crystal & symmetry & theory & shear modulus [GPa] & Young's modulus [GPa] \\
\hline
Zr$_{3}$Tc$_{2}$In & P4/mmm & r²SCAN & 60 & 157 \\